intermetallic CaMg6Y [P4/mmm, No. 123]; DFT-r2SCAN; average DOS within approximately ±0.4 eV of the Fermi level 0.685 states/eV per atom
Hf2TaZr3GaBi2 [Amm2, No. 38]; DFT-HSE06; average DOS within approximately ±0.4 eV of the Fermi level 0.418 states/eV per atom
intermetallic HfRh2Zn [Fm-3m, No. 225], Au on the Rh site, 1 of 16 replaced; DFT-PBEsol; average DOS within approximately ±0.4 eV of the Fermi level 0.418 states/eV per atom
GdRu2Si2 (gadolinium ruthenium silicide) [I4/mmm, No. 139], Ga on the Si site, Ga doping level: 25%; DFT-PBEsol; average DOS within approximately ±0.4 eV of the Fermi level 0.573 states/eV per atom; spin polarisation in the vicinity of the Fermi level -4.91 %; net spin magnetisation per cell 14.39 Bohr magnetons; highest spin moment of any atom 7.044 Bohr magnetons
TaFeGe (tantalum iron germanide) [P63mc, No. 186], Nb on the Ta site, 1 of 12 replaced; SOGGA; average DOS within approximately ±0.4 eV of the Fermi level 0.738 states/eV per atom; spin polarisation in the vicinity of the Fermi level -39.54 %; net spin magnetisation per cell 11.09 Bohr magnetons; highest spin moment of any atom 0.952 Bohr magnetons
intermetallic VIr8Ni2 [C2/m, No. 12]; DFT-r2SCAN; average DOS within approximately ±0.4 eV of the Fermi level 0.949 states/eV per atom
Zr2PtNi3Si4 (zirconium platinum nickel silicide) [P-4m2, No. 115], neutral antisite Zr on the Si sublattice (site 2 of 3), 40-site supercell; DFT-r2SCAN; average DOS within approximately ±0.4 eV of the Fermi level 0.468 states/eV per atom
intermetallic Ti4RuIr7Al4 [Amm2, No. 38], middle pair; SOGGA; average DOS within approximately ±0.4 eV of the Fermi level 0.310 states/eV per atom
Mo3ReS6Te2 [Pmm2, No. 25]; GAM; average DOS within approximately ±0.4 eV of the Fermi level 0.292 states/eV per atom
SnSi3C2Ge2 [Pm, No. 6]; DFT-HSE06; average DOS within approximately ±0.4 eV of the Fermi level 0.040 states/eV per atom
Hf3Co4Ge4 (hafnium cobalt germanide) [Immm, No. 71]; HISS; average DOS within approximately ±0.4 eV of the Fermi level 0.322 states/eV per atom
intermetallic Ti4ZnAl11 [P4mm, No. 99], Ga on the Al site (site 6 of 7), Ga doping level: 9.09%; MS1; average DOS within approximately ±0.4 eV of the Fermi level 0.338 states/eV per atom
orthorhombic copper germanium selenide [Imm2, No. 44], Sb on the Se site (next to 3 Cu and 1 Ge), 1 of 15 replaced; vdW-DF2; average DOS within approximately ±0.4 eV of the Fermi level 0.264 states/eV per atom
Co8Ge5Si3 [R3, No. 146], Pd on the Co site (site 4 of 4), 1 of 16 replaced; DFT-r2SCAN; average DOS within approximately ±0.4 eV of the Fermi level 0.362 states/eV per atom
intermetallic Au8Ag3In2 [Cmmm, No. 65], Ge on the In site, 1 of 4 replaced; DFT-HSE06; average DOS within approximately ±0.4 eV of the Fermi level 0.263 states/eV per atom
CaYNi2As2 [P63/mmc], neutral Y vacancy, 36-atom cell; mBEEF; average DOS within approximately ±0.4 eV of the Fermi level 0.572 states/eV per atom